Computed values

We ran LAK on r²SCAN geometries on an O atom (bonded to 1 In and 3 Zn; to 2 In and 3 Zn without the defect; 3.92 Å from the defect) at interstitial H (charge +1; as a hydroxyl; nearest metals Zn at 2.4 Å, Zn at 2.5 Å, Zn at 2.6 Å, Zn at 2.6 Å and Zn at 2.7 Å) in amorphous In-Zn-O with In:Zn = 1:5 (remark: such values missed their lab check; a learned potential made the glass; includes a lasting rearrangement of the glass) and found that its ¹⁷O quadrupole coupling C_Q (eQV_zz/h) is 2.20 MHz.
We ran ωB97M-V//PBE0-D3(BJ) on the gas-phase reaction SiBr2I2 → SiBr2 + I2 (remark: this method missed its lab check on main-group barriers; spin-contaminated) and found that its ΔH‡(298 K), single step is 313.0 kJ/mol.